## amorphous InGaZnO4 with a low mass density of 4.75 g cm⁻³, O atom (bonded to 2 Ga and 1 Zn; 3.15 Å from the defect) at interstitial H (charge +1; as a hydroxyl; nearest metals Ga at 2.4 Å, In at 2.7 Å, Ga at 3.3 Å, Zn at 3.5 Å and Ga at 3.7 Å)
HSE06 on r2SCAN geometries results
remark: such values missed their lab check; a learned potential made the glass
quadrupole coupling C_Q of ¹⁷O: 5.05 MHz